Computed values

At the PBE level, rhombohedral Li$_{5}$TmOs$_{2}$Al$_{2}$ (No. 166) shows a formation energy from the elements of -0.11 eV/atom. According to HSEsol, monoclinic PdPS (No. 15) has a formation energy from the elements of -0.60 eV/atom. According to r2SCAN+rVV10, monoclinic CuMnCl$_{4}$ (No. 14) has a formation energy from the elements of -1.22 eV/atom. At the r²SCAN level, Mn2Fe4GeSi (R-3m) shows a formation energy from the elements of -0.08 eV/atom. According to r²SCAN, K2NaSn3Bi3 (P63mc) (no spin) has a formation energy from the elements of -0.31 eV/atom. At the r2SCAN+rVV10 level, monoclinic LiBr$_{3}$ (No. 12) shows a formation energy from the elements of -0.84 eV/atom. According to PBE, CaF2 (P-62m) has a formation energy from the elements of -3.85 eV/atom. When CaF2 (fluorite, Fm-3m) is measured, the formation enthalpy is -1219.6 kJ/mol (298.15 K). At the PBE level, orthorhombic SrHgSiS$_{4}$ (No. 40) shows a formation energy from the elements of -0.99 eV/atom. At the r2SCAN+rVV10 level, K5Na3Pt4As8 (Amm2) shows a formation energy from the elements of -0.55 eV/atom. At the r²SCAN level, hexagonal LiZrSn (No. 194) (no spin) shows a formation energy from the elements of -0.46 eV/atom. At the r²SCAN level, Ag2OsNbO6 (C2) shows a formation energy from the elements of -1.40 eV/atom. At the r²SCAN level, Co₄CeB (P6/mmm) shows a formation energy from the elements of -0.19 eV/atom. According to r²SCAN, MgAgAs-type HoPdSb has a formation energy from the elements of -1.25 eV/atom. At the PBE level, Ta₂ScLaN₅ (Cmcm) shows a formation energy from the elements of -1.39 eV/atom. At the r²SCAN level, orthorhombic Tl$_{5}$Pd$_{2}$F$_{13}$ (No. 65) shows a formation energy from the elements of -1.84 eV/atom. At the r2SCAN+rVV10 level, chalcostibite CuSbS$_{2}$ shows a formation energy from the elements of -0.23 eV/atom. As measured, CuSbS2 (Pnma) has a formation enthalpy of -119 kJ/mol (298 K, EMF). At the r²SCAN level, cubic Ti$_{3}$In (No. 225) shows a formation energy from the elements of -0.14 eV/atom. According to r²SCAN, Eu2OI2 (Ibam) has a formation energy from the elements of -2.36 eV/atom. At the PBE level, hexagonal InGaO$_{3}$ (No. 194) shows a formation energy from the elements of -1.69 eV/atom. At the r2SCAN+rVV10 level, YMn4Pt2Ge2 (I4/mmm) shows a formation energy from the elements of -0.63 eV/atom. According to PBE, hexagonal YPt$_{3}$Be$_{2}$ (No. 191) has a formation energy from the elements of -0.98 eV/atom. According to r²SCAN, Ba2NdTaO6 (C2/m) has a formation energy from the elements of -3.38 eV/atom. At the r2SCAN+rVV10 level, tetragonal Co$_{2}$OCl$_{2}$ (No. 119) shows a formation energy from the elements of -1.04 eV/atom. According to PBE, tetragonal Li$_{4}$NH (No. 88) has a formation energy from the elements of -0.39 eV/atom.